NaFe$_2$IO$_6$ [No. 146] by SevenNet-0 (machine-learned potential) => shear modulus (Hill average) 32.90 GPa, Young's modulus (Hill average) 85.74 GPa, elastic constant C11 148.6 GPa, elastic constant C12 80.04 GPa, elastic constant C13 31.68 GPa, elastic constant C33 100.3 GPa
In$_4$GaN$_5$ [No. 82] by GGA-PBEsol => shear modulus (Hill average) 60.38 GPa, Young's modulus (Hill average) 159.0 GPa, elastic constant C11 209.0 GPa, elastic constant C12 101.3 GPa, elastic constant C13 122.2 GPa, elastic constant C33 189.4 GPa
ZrPdGeSi [No. 31] by PET-MAD-S 1.6 (machine-learned potential) => shear modulus (Hill average) 48.19 GPa, Young's modulus (Hill average) 128.8 GPa, Poisson's ratio (Hill average) 0.337, longitudinal speed of sound in a polycrystal 5.073 km/s, transverse speed of sound in a polycrystal 2.519 km/s, elastic Debye temperature 331.9 K
Y$_2$ZnAl [No. 123] by PET-OMAD-S (machine-learned potential) => shear modulus (Hill average) 34.50 GPa, Young's modulus (Hill average) 86.85 GPa, energy relative to the Fm-3m structure -2.18 meV/atom, Poisson's ratio (Hill average) 0.259, longitudinal speed of sound in a polycrystal 4.587 km/s, transverse speed of sound in a polycrystal 2.617 km/s